Cs2KIrH6 (Fm-3m), (110) surface, 9.3 Å film / HSE06 / theoretical band gap: 2.74 eV
CuZnBi (Cmcm) / r²SCAN / theoretical band gap: 0.00 eV
ZnGeSbP (I212121) / HSE06 / theoretical band gap: 0.76 eV
KIrTeSe (C2/m) / HSE06 / theoretical band gap: 1.74 eV
Sc$_6$GeSe$_2$S$_3$(010) (C2/m), 11.2 Å thin film / HSEsol / theoretical band gap: 0.00 eV
Ba2Sn3O8 (C2/m), (110) surface, 11.4 Å film / HSE12 / theoretical band gap: 4.06 eV
calcium squarate(110) (I4$_1$/amd), 9.7 Å thin film / HSE06 / theoretical band gap: 5.00 eV
ordered PbSnS$_{0.5}$Se$_{1.5}$(110) (P4mm), 14.9 Å thin film / HSE06 / theoretical band gap: 0.63 eV